DFT results

cobalt metal (Fm-3m), Be at a substitutional site by RPBE (remark: this method missed its lab check) -> change in defect formation energy at -1.5% volumetric strain under hydrostatic deformation -55 meV, change in defect formation energy at +1.5% volumetric strain under hydrostatic deformation 51 meV, E_f(ε) − E_f(0) for biaxial strain ε = -2% in the (111) plane -124 meV, E_f(ε) − E_f(0) for biaxial strain ε = +2% in the (111) plane 86 meV, ΔEf at -1% strain under uniaxial stress along [100] -12 meV, ΔEf at +1% strain under uniaxial stress along [100] 7 meV
θ-aluminum(III) oxide (C2/m), complex of substitutional Hf on the Al site and substitutional Hf on the Al site, lowest-energy structure taken separately for each charge by HSE06 hybrid DFT (remark: the supercell may bias an open shell's anisotropy; not checked against measurements) -> ΔEf (q = +1, EF = E_VBM) at a hydrostatic volume change ΔV/V0 = -1.5% 430 meV, ΔEf (q = +1, EF = E_VBM) at a hydrostatic volume change ΔV/V0 = +1.5% -419 meV, change in defect formation energy at -2% biaxial strain in the (001) plane for charge state +1, with the Fermi level at the VBM 713 meV, change in defect formation energy at +2% biaxial strain in the (001) plane for charge state +1, with the Fermi level at the VBM -755 meV, strain-induced shift in formation energy for charge state q = +1 with EF at the valence band maximum, uniaxial stress along [100], ε = -1% 95 meV, strain-induced shift in formation energy for charge state q = +1 with EF at the valence band maximum, uniaxial stress along [100], ε = +1% -98 meV
quartz (silicon(IV) oxide) (P3221), complex of substitutional C on the O site and substitutional Mg on the Si site, lowest-energy structure taken separately for each charge by HSE06 hybrid DFT (remark: depends on the cell's size; the supercell may bias an open shell's anisotropy; not checked against measurements) -> ΔEf (q = +1, EF = E_VBM) at a hydrostatic volume change ΔV/V0 = -1.5% -124 meV, ΔEf (q = +1, EF = E_VBM) at a hydrostatic volume change ΔV/V0 = +1.5% 144 meV, change in defect formation energy at -2% biaxial strain in the (001) plane for charge state +1, with the Fermi level at the VBM -233 meV, change in defect formation energy at +2% biaxial strain in the (001) plane for charge state +1, with the Fermi level at the VBM 376 meV, change in defect formation energy at -1% strain under uniaxial stress along [100] for charge state +1, most favorable orientation, Fermi level at the VBM -155 meV, change in defect formation energy at +1% strain under uniaxial stress along [100] for charge state +1, most favorable orientation, Fermi level at the VBM 15 meV
germanium, vanadium interstitial defect, lowest-energy structure taken separately for each charge by HSE06 hybrid DFT -> ΔEf (q = +2, EF = E_VBM) at a hydrostatic volume change ΔV/V0 = -1.5% 96 meV, ΔEf (q = +2, EF = E_VBM) at a hydrostatic volume change ΔV/V0 = +1.5% -92 meV, E_f(ε) − E_f(0) for charge state q = +2 with EF at the VBM, biaxial strain ε = -2% in the (001) plane, most favorable orientation 370 meV, E_f(ε) − E_f(0) for charge state q = +2 with EF at the VBM, biaxial strain ε = +2% in the (001) plane, most favorable orientation 198 meV, change in defect formation energy at -1% strain under uniaxial stress along [110] for charge state +2, most favorable orientation, Fermi level at the VBM 176 meV, change in defect formation energy at +1% strain under uniaxial stress along [110] for charge state +2, most favorable orientation, Fermi level at the VBM 47 meV